Computed values

TlPbSCl (space group P3m1)
functional: r²SCAN + SOC
spin-orbit-induced spin splitting in the valence band: 11 meV
valence-band linear Rashba/Dresselhaus spin-splitting coefficient: 0.23 eV Å
conduction band spin-splitting energy: 410 meV

monoclinic Ni<sub>2</sub>Y<sub>3</sub>Si<sub>4</sub> (space group C2/m, No. 12)
functional: DFT (r2SCAN)
free-carrier plasma frequency: 3.14 eV
rms band velocity at the Fermi level: 4.06 ×10⁵ m/s
ρ<sub>0</sub> × λ: 21.9 ×10⁻¹⁶ Ω m²
ω<sub>p</sub>,min: 2.22 eV
ħω_p (max): 3.62 eV
ρ<sub>0λ</sub> along the best axis: 17.0 ×10⁻¹⁶ Ω m²

monoclinic Au<sub>2</sub>IrCoLa<sub>6</sub> (space group P2<sub>1</sub>/c, No. 14)
functional: DFT (r2SCAN)
calculated band-gap energy (incl. SOC): 0.00 eV

BaSrBiNbO6 (space group P222)
functional: DFT (r2SCAN)
avg. Bader vol. (Ba): 23.4 Å³
avg. Bader vol. (Sr): 17.2 Å³
avg. Bader vol. (Bi): 17.1 Å³
avg. Bader vol. (Nb): 8.9 Å³
avg. Bader vol. (O): 14.5 Å³

trigonal MnErCsCl<sub>6</sub> (space group P312, No. 149)
functional: r²SCAN+U+rVV10 shifted to the HSE06 gap
n(E ⊥ c) at 589 nm: 1.67
real part of the refractive index for E ∥ c at 589 nm: 1.66

tetragonal CuCaSrO<sub>2</sub>Br<sub>2</sub> (space group I4mm, No. 107)
functional: r²SCAN+rVV10 shifted to the HSE06 gap
n(0): 2.00
ion-clamped dielectric constant: 4.00
n at 589 nm: 2.09
long-wavelength birefringence: 0.224
optical anisotropy Δn (589 nm): 0.314
Abbe number V<sub>d</sub>: 13

triclinic Pt<sub>2</sub>Rh<sub>8</sub>V (space group P-1, No. 2)
functional: DFT (r2SCAN)
resistivity–mean free path product along the worst axis: 9.14 ×10⁻¹⁶ Ω m²

monoclinic Ga<sub>2</sub>Ni<sub>4</sub>Y<sub>2</sub>Ba (space group C2/m, No. 12)
functional: DFT (r2SCAN)
real relative permittivity (n² − k²) at 633 nm: -2.1
ε<sub>2</sub> at 633 nm: 17

CsYMgSe3 (space group P21/m)
functional: r²SCAN+rVV10
number of 5p electrons per cesium atom in filled states: 6.0
band center ε_5p − E<sub>VBM</sub> of occupied Cs states: -7.80 eV
number of 4d electrons per yttrium atom in filled states: 1.8
number of 4p electrons per selenium atom in filled states: 5.0
band center ε_4p − E<sub>VBM</sub> of occupied Se states: -1.51 eV

monoclinic W<sub>2</sub>AgLaO<sub>8</sub> (space group C2/m, No. 12)
functional: DFT (r2SCAN)
energy above hull (E<sub>hull</sub>): 0.0 meV atom⁻¹
E<sub>coh</sub> per atom: 6.25 eV per atom
mass density: 7.43 g/cm3
formation energy with SOC: -2.453 eV per atom

tetragonal ZnMg<sub>4</sub>Sc<sub>5</sub> (space group P4/mmm, No. 123)
functional: DFT (r2SCAN)
free-carrier plasma frequency: 3.18 eV
rms band velocity at the Fermi level: 3.09 ×10⁵ m/s
ρ<sub>0</sub> × λ: 16.8 ×10⁻¹⁶ Ω m²
ω<sub>p</sub>,min: 2.91 eV
ħω_p (max): 3.31 eV
ρ<sub>0λ</sub> along the best axis: 15.2 ×10⁻¹⁶ Ω m²

triclinic WTmO<sub>4</sub>Br (space group P-1, No. 2)
functional: DFT (r2SCAN)
average partial charge on thulium by Bader partitioning: 2.26 e
average partial charge on tungsten by Bader partitioning: 3.01 e
average partial charge on oxygen by Bader partitioning: -1.14 e
average partial charge on bromine by Bader partitioning: -0.71 e

monoclinic AgPd<sub>2</sub>Ca<sub>2</sub> (space group C2/c, No. 15)
functional: DFT (r2SCAN)
average partial charge on calcium by Bader partitioning: 1.36 e
average partial charge on palladium by Bader partitioning: -1.04 e
average partial charge on silver by Bader partitioning: -0.64 e

NaTi2(AsO4)3 (space group R-3c)
functional: DFT (r2SCAN)
atomic volume: 14.1 Å^3/atom

monoclinic In<sub>2</sub>Ba<sub>3</sub>Sb<sub>4</sub> (space group C2/c, No. 15)
functional: r²SCAN+rVV10
m<sub>e</sub>* along b: 0.24 m_e
effective electron mass at 19° to the a direction: 0.54 m_e
electron effective mass at 19° from the normal to the ab plane: 0.80 m_e

monoclinic NbHf<sub>2</sub>Mg<sub>3</sub>N<sub>6</sub> (space group C2/m, No. 12)
functional: DFT (r2SCAN)
number of 5d electrons per hafnium atom in filled states: 2.1
mean energy of the filled hafnium 5d states measured from the Fermi level: -5.12 eV
number of 4d electrons per niobium atom in filled states: 3.1
mean energy of the filled niobium 4d states measured from the Fermi level: -4.86 eV
number of 2p electrons per nitrogen atom in filled states: 4.4
mean energy of the filled nitrogen 2p states measured from the Fermi level: -4.48 eV